Computed values

formula, space group, measured, theory, result
fluorite-type CoSi2, Fm-3m, -, DFT (LDA), DOS near E_F (about ±0.2 eV) 0.339 states/eV per atom; average v_F 7.571 10⁵ m/s
Mn3AlC, Pm-3m, "ordered moment 1.25 μB (perovskite type, for Mn)", DFT-r2SCAN, DOS near E_F (about ±0.2 eV) 0.719 states/eV per atom; electron spin polarization in an energy window around E_F -53.13 %; largest local magnetic moment (spin contribution) 2.264 μ_B
B2 CoAl, Pm-3m, -, DFT-PBE, DOS near E_F (about ±0.2 eV) 0.397 states/eV per atom
Ge3C, P-4m2, -, LAK, DOS near E_F (about ±0.2 eV) 0.044 states/eV per atom